orthorhombic HfZr2CN2 (space group Imm2) by PET-OMAD-S (machine-learned potential) -> bulk modulus B0 235 GPa
orthorhombic WMoSe3Te (space group Pmn21), isolated sheet, 1-layer by optB88-vdW -> hole conductivity effective mass (directional harmonic mean) 0.585 m_0